{"compound": "cubic dilithium sulfide", "method": "optB88-vdW", "bulk elastic modulus [GPa]": 42, "expt.": "bulk modulus 52 GPa"}
{"compound": "RhTa", "space_group": "Pmma", "method": "PET-OMAD-S (machine-learned potential)", "bulk elastic modulus [GPa]": 238}
{"compound": "AsCuFSr", "space_group": "P4/nmm", "method": "GGA-PBEsol", "bulk elastic modulus [GPa]": 67}
{"compound": "LiRbTe2Zn", "space_group": "I-4m2", "system": "constrained to the KLiZnTe2 lattice", "method": "GGA-PBEsol", "bulk elastic modulus [GPa]": 28}
{"compound": "Fe3CoPdNi", "space_group": "P3m1", "method": "PET-OMat-S (machine-learned potential)", "bulk elastic modulus [GPa]": 168}
{"compound": "Al2In2NP3", "space_group": "P3m1", "method": "GFN1-xTB (tight binding)", "remark": "doubtful: the cell is unstable against strain in DFT", "bulk elastic modulus [GPa]": 69}
{"compound": "Sc5P4S", "space_group": "I4/mmm", "method": "GGA-PBEsol", "bulk elastic modulus [GPa]": 105}
{"compound": "Al3GaIn3N7", "space_group": "R3m", "method": "PET-OMAD-S+D3(BJ) (machine-learned potential)", "bulk elastic modulus [GPa]": 167}
{"compound": "Cs6AgAuO2", "space_group": "P-6m2", "method": "GGA-PBEsol", "bulk elastic modulus [GPa]": 9}
{"compound": "Zr4Ga3Al", "space_group": "Pmm2", "method": "PET-OMat-S (machine-learned potential)", "bulk elastic modulus [GPa]": 107}
{"compound": "Fe3GaMg2", "space_group": "R-3m", "method": "SevenNet-l3i5 (machine-learned potential)", "bulk elastic modulus [GPa]": 88}
{"compound": "gallium orthovanadate (GaVO4)", "space_group": "Cmmm", "method": "r²SCAN", "bulk elastic modulus [GPa]": 213}
{"compound": "Ca2SnTe3", "space_group": "P-3m1", "method": "MACE-MPA-0 (machine-learned potential)", "bulk elastic modulus [GPa]": 37}
{"compound": "BGaP2", "space_group": "P-4m2", "method": "PBEsol+D3(BJ)", "bulk elastic modulus [GPa]": 124}
{"compound": "Ag7Cu", "space_group": "C2/m", "method": "GFN1-xTB (tight binding)", "bulk elastic modulus [GPa]": 109}
{"compound": "Ru8Si", "space_group": "I4/mmm", "method": "MACE-MPA-0 (machine-learned potential)", "bulk elastic modulus [GPa]": 269}